A freestanding (111) thin film (t = 0.67 nm) of cubic Ir (Fm-3m) (3 atomic layers, with 7.8 Cl atoms/nm² adsorbed in an ordered layer on the top face) was studied in r2SCAN meta-GGA (remark: not checked against measurements; the adsorbed atoms are so close that they probably repel and overlap), where its adsorption energy per Cl atom (against ½ Cl2, negative if bound, without zero-point energy) equals -1.26 eV.

Within RPBE on rescaled r²SCAN geometries, a freestanding (100) thin film (t = 0.72 nm) of cubic AlNi (Pm-3m) (5 atomic layers, both faces Al-terminated, with 6.1 Cl atoms/nm² adsorbed in an ordered layer on the top face) (remark: not checked against measurements) is found to have an adsorption energy per Cl atom (against ½ Cl2, negative if bound, without zero-point energy) of -2.54 eV.

A freestanding (111) thin film (t = 1.24 nm) of cubic NiSi2 (Fm-3m) (12 atomic layers, both faces Si-terminated and cut 0.78 Å above the next Ni layer, with 8 Cl atoms/nm² adsorbed in an ordered layer on the top face) was studied in RPBE on rescaled r²SCAN geometries (remark: not checked against measurements), where its adsorption energy per Cl atom (against ½ Cl2, negative if bound, without zero-point energy) equals -1.70 eV.

Within r2SCAN meta-GGA, a freestanding (110) thin film (t = 1.21 nm) of cubic Rh (Fm-3m) (9 atomic layers, with 9.8 Cl atoms/nm² adsorbed in an ordered layer on the top face) (remark: not checked against measurements; magnetic here, unlike the bulk, perhaps spuriously; the adsorbed atoms are so close that they probably repel and overlap) is found to have an adsorption energy per Cl atom (against ½ Cl2, negative if bound, without zero-point energy) of -1.59 eV.

Within RPBE on rescaled r²SCAN geometries, a freestanding (100) thin film (t = 0.63 nm) of cubic Mo (Im-3m) (4 atomic layers, with 10.1 Cl atoms/nm² adsorbed in an ordered layer on the top face) (remark: not checked against measurements; the adsorbed atoms are so close that they probably repel and overlap) is found to have an adsorption energy per Cl atom (against ½ Cl2, negative if bound, without zero-point energy) of -2.34 eV.